Computed values

Q: What does r2SCAN+rVV10 shifted to the HSE06 gap give for PuLiRbS3 (space group Cmcm)?
A: The long-wavelength refractive index is 2.36, the high-frequency dielectric constant is 5.55, the n(589 nm) is 2.97, the Δn (long-wavelength limit) is 0.427, the refractive-index anisotropy at 589 nm is 1.120 and the direct absorption onset at α = 1 μm⁻¹ is 2.17 eV.

Task: estimate the r2SCAN shifted to the HSE06 gap result for Bi3O4Cl (space group C2/c).
Answer: long-wavelength refractive index 2.21, high-frequency dielectric constant 4.89, n(589 nm) 2.30, Δn (long-wavelength limit) 0.030, refractive-index anisotropy at 589 nm 0.030 and reciprocal dispersive power 20

Q: What does r2SCAN shifted to the HSE06 gap give for Cs2RuNO5C2Cl3 (space group P-1)?
A: The long-wavelength refractive index is 1.80, the high-frequency dielectric constant is 3.24, the n(589 nm) is 1.86, the Δn (long-wavelength limit) is 0.299, the refractive-index anisotropy at 589 nm is 0.351 and the reciprocal dispersive power is 19.

Task: estimate the r2SCAN+U shifted to the HSE06 gap result for TlUBr5 (space group C2/c).
Answer: long-wavelength refractive index 1.88, high-frequency dielectric constant 3.53, n(589 nm) 1.94, Δn (long-wavelength limit) 0.092, refractive-index anisotropy at 589 nm 0.110 and reciprocal dispersive power 20

Task: estimate the r2SCAN+rVV10 shifted to the HSE06 gap result for NbOBr2Cl (space group C2).
Answer: long-wavelength refractive index 2.20, high-frequency dielectric constant 4.85, n(589 nm) 2.34, Δn (long-wavelength limit) 0.225, refractive-index anisotropy at 589 nm 0.312 and reciprocal dispersive power 10

Task: estimate the r2SCAN+rVV10 shifted to the HSE06 gap result for Hg2Fr3Cl7 (space group I4/mmm).
Answer: long-wavelength refractive index 1.90, high-frequency dielectric constant 3.60, n(589 nm) 1.98, Δn (long-wavelength limit) 0.000, refractive-index anisotropy at 589 nm 0.007 and direct absorption onset at α = 1 μm⁻¹ 2.81 eV

Task: estimate the r2SCAN shifted to the HSE06 gap result for NpTlK2O6 (space group Fm-3m).
Answer: long-wavelength refractive index 2.18, high-frequency dielectric constant 4.74, n(589 nm) 2.29, direct absorption onset at α = 1 μm⁻¹ 3.54 eV, calculated absorption onset relative to the band gap 0.92 eV and direct absorption onset at α = 10 μm⁻¹ 3.76 eV

Task: estimate the r2SCAN+rVV10 shifted to the HSE06 gap result for LiRb5O2Te (space group P4/mmm).
Answer: long-wavelength refractive index 1.79, high-frequency dielectric constant 3.21, n(589 nm) 1.92, Δn (long-wavelength limit) 0.000, refractive-index anisotropy at 589 nm 0.021 and direct absorption onset at α = 1 μm⁻¹ 2.29 eV